bixbyite In2O3 (space group #206), Mg atom occupying an In lattice site neighboring a N atom occupying an O lattice site, charge +2, spin 1, on the In site with 6 O at a mean 2.19 Å, about C1 symmetry by DD-PBE0 on HSE06 geometries (remark: such values missed their lab check; not corrected for spin contamination) → electron spin dipole-dipole part of the fine-structure parameter D 35324 MHz, magnitude of the transverse zero-field splitting from dipolar spin-spin coupling alone 230 MHz
monoclinic HfO2(010) sandwiched between TiN(001) electrodes, Ti atom (bonded to 4 N at 2.02 to 2.10 Å and 1 O at 2.35 Å; 2.2 Å from the defect's centre; in the electrode's outer plane) at an N vacancy (in the electrode's outer plane) in a stack by r2SCAN meta-GGA (remark: one small model of the interface; the stack has a lower, rebuilt form) → ground-state Bader charge of Ti 1.55 e
gas-phase abstraction by NH2 from Rh(N,N'-dimethylacetamidinate)(CO)2, giving Rh(CH3NC(CH3)NCH2)(CO)2 + NH3, Me-amd: N,N'-dimethylacetamidinate by transition-state theory with Eckart tunneling on r2SCAN-D4//ωB97X-D3(BJ) (remark: not checked against measurements; overstated, as the saddle lies below the reactants) → common logarithm of the high-pressure limiting rate coefficient in cm³ molecule⁻¹ s⁻¹ at 100 °C -9.9, common logarithm of the high-pressure limiting rate coefficient in cm³ molecule⁻¹ s⁻¹ at 200 °C -10.8, common logarithm of the high-pressure limiting rate coefficient in cm³ molecule⁻¹ s⁻¹ at 300 °C -11.3, common logarithm of the high-pressure limiting rate coefficient in cm³ molecule⁻¹ s⁻¹ at 400 °C -11.7
splitting of Si(CH3)F2–OSiH3 (a cluster mimicking low-k organosilica) at the Si–O bond by F⁻ in water, 3 further explicit waters, etchant at 1 mol/L, associative path by r2SCAN-D4/SMD//B3LYP-D4 (remark: this method missed its lab check) → G(reactant complex) − G(separated reactants) at 25 °C 24.5 kJ/mol, Gibbs free energy of the first transition state (Si-F bond formation) relative to the separated reactants at 25 °C 28.6 kJ/mol, Gibbs free energy change for forming the intermediate adduct from the separated reactants at 25 °C 11.5 kJ/mol, free energy of the product complex with respect to the isolated reactants at 25 °C 22.4 kJ/mol
hydroxylated (-111) surface of monoclinic HfO2, bearing 2.3 terminal and 2.3 bridging OH groups per square nanometre, reaction Cr(CO)6 → Cr(CO)5* + CO (neutral ligand's displacement), 1.31 nm² cell by r2SCAN+rVV10 (remark: not checked against measurements; a more strongly bound state lies off this path; the barrier may be largely the molecule's release from another site) → surface reaction barrier from the adsorbed reactant, E_act 1.58 eV, energetic span of the reaction path, desorption included (largest rise from any state to a later one) 1.58 eV
bilayer of SnSSe (Se-Sn-S from the bottom) on GaSe in AbbA AbC stacking, sites lettered from the bottom, anions in capitals, strained to a common lattice by DFT-LDA (remark: not checked against measurements) → interlayer sliding energy relative to the AbbA BcA registry 65.74 meV per unit cell, distance from the top atomic plane of the lower layer to the bottom atomic plane of the upper layer 3.743 Å, ΔV (top vacuum − bottom vacuum) -364.0 mV
the gas-phase ligand exchange SiH(N(CH3)2)3 + Zn(C2H5)2 → Si(CH2CH3)(N(CH3)2)3 + ZnH(C2H5) by r2SCAN-D4//ωB97X-D3(BJ) (remark: not checked against measurements) → Δ‡H at 298 K (singlet PES, referenced to separated reactants) 87.0 kJ/mol
Ti-alloyed polar Pca2₁ Hf0.5Zr0.5O2 with Ti on 12.5% of cation sites, (111) film at -2% biaxial strain, one quasi-random Hf14Zr14Ti4O64 cell, uniform polarization reversal through the tetragonal structure by DFT-LDA (remark: the same calculation in r2SCAN+rVV10 missed its lab check; the tetragonal structure is distorted; real films switch at far lower fields) → forward-switching intrinsic Ec, from the steepest gradient of the energy–polarization path 12.8 MV/cm, backward intrinsic coercive field (maximum-slope estimate from the switching path) 12.3 MV/cm
reaction iPr-dad* → CH3CH(CH3)NCHCH* + CH3CH(CH3)N* on Al-terminated NiAl(100), iPr-dad: 1,4-diisopropyl-1,4-diazabutadiene by rev-vdW-DF2 → length of the breaking N-C bond in the transition state 2.30 Å, magnitude of the TS imaginary frequency with the slab atoms held fixed 275 cm-1, net charge on the adsorbate at the saddle point (Bader partitioning) -3.27 e, ZPE correction to the forward barrier -0.07 eV
amorphous indium-gallium oxide (3:1 In:Ga), O atom (bonded to 4 In; 3.50 Å from the defect) at an O vacancy (charge 0; the missing O was bonded to 4 In; nearest metals In at 1.7 Å, In at 2.3 Å, In at 2.6 Å, In at 2.7 Å and Ga at 2.9 Å) by LAK on r2SCAN geometries (remark: such values missed their lab check; a learned potential made the glass; it may ionize in a larger cell) → ¹⁷O C_Q 0.89 MHz
splitting of Co(CH2CHCH2)(CO)3* into co-products Co(CH2CHCH2)(CO)2* and CO* on the (0001) face of cobalt by harmonic transition-state theory on r2SCAN+rVV10//rev-vdW-DF2 (remark: the same calculation in rev-vdW-DF2 missed its lab check on barriers; a ligand is bound by another atom than usual; its magnetic state may differ from rev-vdW-DF2's; it probably has a faster way to split; the saddle is mainly another motion than the bond's breaking) → log₁₀ of the forward rate constant kf (s⁻¹) at 200 °C 9.8, log₁₀ of the forward rate constant kf (s⁻¹) at 300 °C 10.3, log₁₀ of the forward rate constant kf (s⁻¹) at 400 °C 10.6
one additional C atom incorporated in an amorphous Ta75Si25 matrix, in one cell, at the highest saddle of the easiest endless path, with nearby atoms Si 1.95, Ta 2.04, Ta 2.06, Ta 2.16, Ta 2.46 Å away by r2SCAN meta-GGA (remark: a learned potential made the glass) → Bader charge on C -1.86 e, approximate partial volume of C 6.9 Å3, maximum atomic displacement in the host (occurring for Ta) 0.42 Å
amorphous indium-gallium oxide (1:5 In:Ga), In atom (bonded to 6 O; 2.59 Å from the defect) at interstitial H (charge +1; as a hydroxyl; nearest metals Ga at 2.5 Å, In at 2.6 Å, Ga at 2.6 Å, Ga at 2.7 Å and In at 2.8 Å) by HSE06 on r2SCAN geometries (remark: such values missed their lab check, which had only other elements; a learned potential made the glass) → ¹¹⁵In C_Q -291 MHz
RuAl(110) with 9.0 fluorine atoms per square nanometre on the terrace, etch step *RuF3 + *F → RuF4(g) (the Ru is an adatom, and takes F from the terrace), 1.00 nm² cell by RPBE//r2SCAN+rVV10 (remark: not checked against measurements; its electronic state is in doubt; other bonds change too; r2SCAN+rVV10's magnetism here may be an artefact; the open-shell product is less sure) → energy to desorb the gaseous product from its lowest-energy adsorbed form found 2.09 eV
In_As close to the HfO2–InAs(001) interface, InAs In-terminated, 1.1 Å into the InAs from interface 2, the lower cation-terminated (001) face of InAs against HfO2, at a site bonded to 4 In by r2SCAN meta-GGA (remark: one site in one model; one charge is only metastable; includes a wider rearrangement of the stack; not converged with the cell's size; its depth differs with its charge; the same calculation in HSE06 missed its lab check) → ε(+2/+1) − E_VBM, InAs 0.47 eV
β-Ga2O3 (space group C2/m), Be on Ga's site, charge 0, at a 4-fold site of Ga, Cs symmetry, atom: the defect's Be, with 4 O as neighbours by r2SCAN meta-GGA → on-site force constant along the stiffest axis (all other atoms fixed) 15.7 eV/Å², self-force constant along the middle principal axis with the rest of the lattice frozen 13.1 eV/Å², smallest eigenvalue of the on-site force-constant matrix with all other atoms held fixed 4.47 eV/Å²